When ZrTiGe2O8 (Immm) is calculated with DFT (PBEsol), the energy relative to the composition-weighted average of TiGeO$_4$ and ZrGeO$_4$ in their Cmmm forms is 5.728 meV/atom.